[GLLB-SC] InAl5N6 (space group P3m1), -1% biaxial strain in the (0001) plane: CBM effective mass = 0.47 mₑ
[WC] Hf₆PtAl₂ (space group P6̄2m, hexagonal), +0.8% uniaxial strain along [1-100]: near-Fermi-level density of states (DOS, window half-width ≈ 0.2 eV) = 0.875 states/eV per atom
[r²SCAN] HgZn3Se4 (space group P-4m2): atomic volume = 24.2 Å^3/atom
[HSE06] Y3NiZn2Al3 (space group P-62m), +2% uniaxial strain along [0001]: calculated band gap = 0.00 eV
[PBEsol] Mg₂HgZnTe₄ (space group R3m, rhombohedral): volumetric mass density = 5.304 g cm⁻³, average nearest-neighbor distance = 2.736 Å, unit-cell parameter a = 4.495 Å, lattice constant c = 44.29 Å, mean Te-site bond distance (CN = 4) = 2.759 Å
[r²SCAN] Ag₃BiSe₄ (space group Amm2, orthorhombic): volumetric mass density = 6.735 g cm⁻³, average nearest-neighbor distance = 2.638 Å
[r²SCAN] Y₂Pt₁₀In₃Ga (space group Amm2, orthorhombic): formation enthalpy = -0.79 eV atom⁻¹
[rev-vdW-DF2] C₂H₃AgClN (space group P2₁/m, monoclinic): calculated band gap = 3.16 eV
[SOGGA11] Ti₄CoAl₃ (space group Cm, monoclinic), -1% biaxial strain in the (001) plane: near-Fermi-level density of states (DOS, window half-width ≈ 0.2 eV) = 1.000 states/eV per atom
[HSE06] LiCrS₂ (space group P3̄m1, trigonal), on the lattice of LiCrSe2: largest local spin magnetic moment μ_spin = 3.093 Bohr magnetons [measured: unstrained LiCrS2 (P-3m1): ordered moment 2.26 μB (for Cr, powder neutron diffraction)]
[PBEsol] HfZr₂TiO₈ (space group C222, orthorhombic), +1.5% biaxial strain in the (010) plane: total (electronic + ionic) dielectric constant = 28.1
[PBEsol] Zr2TiPd2Ni2As4 (space group Pm), +3% biaxial strain in the (001) plane: strain energy = 20.28 meV per atom, direction-averaged in-plane stress σip (positive for tension) = 6.383 GPa
[r²SCAN+D3(BJ)] HfSnS₂Se₂ (space group P2/m, monoclinic): volumetric mass density = 5.864 g cm⁻³, average nearest-neighbor distance = 2.599 Å, unit-cell parameter a = 6.097 Å, length of lattice vector b = 3.698 Å, lattice constant c = 6.531 Å, cell angle beta (conventional cell) = 93.03 degrees
[HSE06] La₄SbP₂Se (space group P2/m, monoclinic), on the lattice of La4AsP2Se: near-Fermi-level density of states (DOS, window half-width ≈ 0.2 eV) = 0.246 states/eV per atom
[PBEsol] Cu2ScInO4 (space group R-3m): formation enthalpy = -1.78 eV atom⁻¹
[PBEsol] tetragonal perovskite KNbO₃ (remark: doubtful): mh* (harmonic average over directions) = 1.467 mₑ